Simulation summary

a free-standing (001) film of 6 cation layers cut from monoclinic (P21/c) Hf0.5Zr0.5O2, Hf and Zr in alternate planes, 2×1 cell, bare, doped with 2 Gd for Hf and 1 O vacancy per 53 Å² cell, dopants in the second cation layer at the face with the lower vacuum level before doping
functional: LDA on r2SCAN+rVV10 geometries
remark: the same calculation in r2SCAN+rVV10 missed its lab check; includes a lasting rearrangement of the host
dopant segregation energy ΔE_seg from the slab centre (negative when favoured): -0.017 eV per Gd